a missing nitrogen atom with 2 added hydrogen atoms near the interface of Si<sub>3</sub>N<sub>4</sub> with the polar faces of Al<sub>0.25</sub>Ga<sub>0.75</sub>N (1.2 Å into the amorphous Si3N4 from interface 1, the metal face, (0001), of Al0.25Ga0.75N against Si3N4) was studied in r2SCAN meta-GGA (remark: one site in one model; one charge is only metastable; the glass itself may hold the carrier; the same calculation in HSE06 missed its lab check), where its +2/+1 trap level above the Al<sub>0.25</sub>Ga<sub>0.75</sub>N valence band edge equals 0.35 eV and its +1/0 trap level above the Al<sub>0.25</sub>Ga<sub>0.75</sub>N valence band edge equals 3.35 eV.
Within HISS, an O vacancy with 2 N in place of 2 O beside it near the interface of Al2O3 on Al0.25Ga0.75N(0001) (0.8 Å into the amorphous Al2O3 from interface 1, the Ga face, (0001), of Al0.25Ga0.75N against Al2O3) (remark: one site in one model; a metastable level in HSE06; the same calculation in HSE06 missed its lab check) is found to have a +3/+2 trap level above the Al<sub>0.25</sub>Ga<sub>0.75</sub>N valence band edge of 1.33 eV, a 0/-1 trap level above the Al<sub>0.25</sub>Ga<sub>0.75</sub>N valence band edge of 3.94 eV and a -1/-2 trap level above the Al<sub>0.25</sub>Ga<sub>0.75</sub>N valence band edge of 4.02 eV.